Simulation summary

Ge3 S7 Se5 Zn6 [Cm]
functional: DFT-HSE06
calculated energy gap: 3.11 eV

Rb1 Se6 Th2 [Immm]
functional: r2SCAN+rVV10
cell volume per atom: 29.4 Å3/atom

ordered K₂.₅Na₂.₅GaO₄ [Pmc2₁]
functional: DFT-r2SCAN
cell volume per atom: 15.5 Å3/atom

Al3 Mo2 Zn9 [P3̄m1]
functional: PBEsol, quasi-harmonic to first order
PBEsol mean coefficient of linear thermal expansion (CLTE) between 300 and 1000 K: 12.1 10⁻⁶/K
mean linear thermal expansivity at 300 K calculated with the PBEsol functional: 11.5 10⁻⁶/K
GGA-PBEsol mean Grüneisen coefficient at 300 K: 1.55
PBEsol thermal pressure coefficient at 300 K: 3.83 MPa/K